DFT results

DFT (r2SCAN) run on Na2Ba2(O2)3 (space group C2/m) finished: G = 33 GPa, Young's modulus of elasticity = 85 GPa
DFT (r2SCAN) run on HfCuGa (space group F-43m), elements: metals (remark: another defect is cheaper) finished: lowest energy change on exchanging the positions of two dissimilar atoms = 1.74 eV
r²SCAN+rVV10 run on IrOsSbTeSeS (space group Pca21), (001) surface finished: surface energy σ = 1.42 J m-2
DFT (r2SCAN) run on Li7ZnP (space group P3m1) finished: total magnetic moment per atom = 0.00 Bohr magnetons per atom
r²SCAN+rVV10 run on PbHg10Ge4Te20 (space group I-4) finished: total magnetic moment per atom = 0.00 Bohr magnetons per atom
hybrid DFT (HSE06) run on orthorhombic perovskite yttrium orthoscandate finished: calculated minimum vertical gap between the valence and conduction bands = 6.33 eV
r²SCAN+U run on SrV4O9 (space group P4/n), neutral vacancy on the O sublattice finished: vacancy-induced Δμ_tot = 0.00 μ_B
DD-RSH-CAM with spin-orbit coupling run on YNb3O6 (space group P6322) finished: calculated band-gap energy = 2.32 eV